{"compound": "SiH3SiH2 adsorbed on Ru(0001) precovered with 5.9 O per nm²", "system": "1.02 nm² cell", "method": "RPBE//rev-vdW-DF2", "remark": "the same calculation in rev-vdW-DF2 missed its lab check on clean surfaces; an adsorbate has partly split; an adsorbed state may be short-lived", "change in adsorption energy relative to the clean surface (positive = weaker binding) [eV]": 1.16}
{"compound": "MoO₂Cl₂ adsorbed on NH-precovered Mo(110) with 10.7 NH per nm²", "system": "supercell area of 1.12 nm²", "method": "r²SCAN+rVV10//rev-vdW-DF2", "remark": "the same calculation in rev-vdW-DF2 missed its lab check on clean surfaces; the layer rearranges into a higher form than its reference, and a lower one may exist; it may split as it lands", "change in adsorption energy relative to the clean surface (positive = weaker binding) [eV]": 2.40}